{"compound": "HgF", "space_group": "Fm-3m", "method": "MN12-L", "D(E) averaged from about 0.2 eV below to about 0.2 eV above EF [states/eV per atom]": 0.432, "average vF [10⁵ m/s]": 5.810}
{"compound": "AgCu₇ intermetallic", "space_group": "R-3m, rhombohedral", "method": "mBEEF", "D(E) averaged from about 0.2 eV below to about 0.2 eV above EF [states/eV per atom]": 0.283}
{"compound": "Hf₃TiPt₆ intermetallic", "space_group": "Amm2, orthorhombic", "method": "DFT-LDA", "D(E) averaged from about 0.2 eV below to about 0.2 eV above EF [states/eV per atom]": 0.528}
{"compound": "Nb₂GaC MAX phase", "space_group": "P6₃/mmc, hexagonal", "system": "uniaxial strain ∥ [11-20]: +2.4%", "method": "WC", "D(E) averaged from about 0.2 eV below to about 0.2 eV above EF [states/eV per atom]": 0.451}
{"compound": "CrRuIr₂ intermetallic", "space_group": "P4/mmm, tetragonal", "method": "DFT-LDA", "D(E) averaged from about 0.2 eV below to about 0.2 eV above EF [states/eV per atom]": 0.928, "average vF [10⁵ m/s]": 4.869, "spin polarization around the Fermi energy [%]": 27.82, "maximum spin magnetic moment on a single atom [Bohr magnetons]": 1.155}
{"compound": "NiAgF4", "space_group": "C2/m", "system": "on the lattice of PdAgF4", "method": "r2SCAN meta-GGA", "remark": "doubtful: the cells may be in different spin or electronic states, so their differences needn't come from the stated change", "D(E) averaged from about 0.2 eV below to about 0.2 eV above EF [states/eV per atom]": 0.511}
{"compound": "cesium technetium fluoride CsTcF₆", "space_group": "R-3m, rhombohedral", "method": "DFT (PBEsol)", "remark": "doubtful: the average over energy may be far from the value at the Fermi level itself, and can even change the other way", "D(E) averaged from about 0.2 eV below to about 0.2 eV above EF [states/eV per atom]": 1.924}
{"compound": "La₄RuAg₂ intermetallic", "space_group": "C2/m, monoclinic", "system": "external pressure of 6 GPa", "method": "r2SCAN meta-GGA", "D(E) averaged from about 0.2 eV below to about 0.2 eV above EF [states/eV per atom]": 0.740}